Calculations on AlSi12C12NH in P3m1 with r2SCAN+rVV10 yield a calculated band gap of a free layer of 0.00 eV.

With r2SCAN+rVV10, we obtain for AgGaP2S6 in C2 (orbitals: Ag Ga P S) a calculated band gap of a free layer of 1.72 eV.

With r2SCAN+rVV10, we obtain for 2H-MoS2 a calculated band gap of a free layer of 1.76 eV.

With r2SCAN+rVV10, we obtain for Ca4Ag4Bi4Ge4(OH)3Se14Cl in P-1 a calculated band gap of a free layer of 0.92 eV.